[DFT-LDA] L10 FeNi, under 8 GPa: calculated E_g = 0.00 eV
[hybrid DFT (HSE06)] BeCu2ZrS4 [C2]: calculated E_g = 2.34 eV
[RS-DDH] TlGaF6 [R-3]: calculated E_g = 6.75 eV
[HSEsol] La3Ni2O6 [I4/mmm]: calculated E_g = 0.00 eV
[hybrid DFT (HSE06)] Mn5CoSi6 [Immm] (remark: not the ground state): calculated E_g = 0.00 eV
[hybrid DFT (HSE06)] BaY2O2 [I4/mmm]: calculated E_g = 0.00 eV
[HSEsol] Pt3Al [Pm-3m]: calculated E_g = 0.00 eV
[BEEF-vdW] TiMoTaSe6 [P3m1]: calculated E_g = 0.00 eV
[hybrid DFT (HSE06)] Rh5TlAl4 [P4/mmm], +1.2% shear deformation between [100] and [001]: calculated E_g = 0.00 eV
[B3PW91] Cu2CdSnSeS3 [P1]: calculated E_g = 1.22 eV
[HSE06+D3] CH3F2NOS [P-1], biaxially strained by -1% in the (100) plane: calculated E_g = 6.97 eV
[HSE06@PBE] MgPbSSe [R3m], +2.4% uniaxial strain along [0001]: calculated E_g = 1.12 eV
[DFT (PBEsol)] LiCu4S4 [P-3m1]: calculated E_g = 0.00 eV
[WC] CaLaCuSSe2 [Cmcm]: calculated E_g = 1.06 eV
[GAM] TiSi3NbC5 [P3m1], +1% uniaxial strain along [0001], other dimensions held: calculated E_g = 0.00 eV
[DFT (r2SCAN)] In5AlB2N8 [P3m1], under 3 GPa (remark: doubtful: the gap is so narrow that the bands may be crossed or inverted): calculated E_g = 0.09 eV